With WC, we obtain for AgAlTe2 in P-4m2 a hole mass (harmonic mean over directions) of 0.195 m_e. With r2SCAN+D3(BJ), we obtain for monoclinic AlInN$_5$Sc$_2$Y in Cm a hole mass (harmonic mean over directions) of 0.710 m_e. Calculations on cubic BeHg$_3$S$_4$ in P-43m with HISS+SOC yield a hole mass (harmonic mean over directions) of 0.851 m_e. With AK13, we obtain for tetragonal K$_2$LiNaS$_2$ in P-4m2 (remark: doubtful) a hole mass (harmonic mean over directions) of 2.220 m_e. Calculations on rhombohedral Al$_3$As$_7$Ga$_2$Y$_2$ in R3m with r2SCAN+D3(BJ) yield a hole mass (harmonic mean over directions) of 0.297 m_e. With PBEsol, we obtain for monoclinic GeO$_8$SiSn$_2$ in C2/m a hole mass (harmonic mean over directions) of 1.364 m_e, a shear modulus (Hill average) of 116.3 GPa, a Young's modulus (Hill average) of 297.7 GPa, a Poisson's ratio (Hill average) of 0.279 and a longitudinal speed of sound in a polycrystal of 7.805 km/s. With PBEsol, we obtain for Pb2ClF5 in I4mm a hole mass (harmonic mean over directions) of 0.812 m_e and a highest zone-centre vibration of the computed cell of 457.5 cm⁻¹. Calculations on rock-salt cesium fluoride (-0.8% uniaxial strain along [001]) with r²SCAN (remark: doubtful) yield a hole mass (harmonic mean over directions) of 1.895 m_e.